{"formula": "CdPb2HgSTe3", "sg": "Pm", "xc": "HSE06", "formation energy per atom [eV per atom]": -0.4}